DFT results

[DFT (r2SCAN)] a-InGaZnO₄ obtained at a quenching rate of 3 K ps⁻¹, O atom (bonded to 1 In, 1 Ga and 1 Zn; 2.56 Å from the defect) at an O vacancy holding one H (charge -1; as H on metal; the missing O was bonded to 2 In, 1 Ga and 1 Zn; nearest metals Zn at 1.7 Å, Ga at 1.7 Å, In at 2.0 Å, In at 2.3 Å and Zn at 3.2 Å) (remark: such values missed their lab check; a learned potential made the glass; it may ionize in a larger cell; metals trap two of the electrons, and in HSE06 such forms are almost never as stable as charge +1): C_Q (e²qQ/h) of ¹⁷O = 4.89 MHz, asymmetry η_Q of the quadrupole coupling tensor = 0.64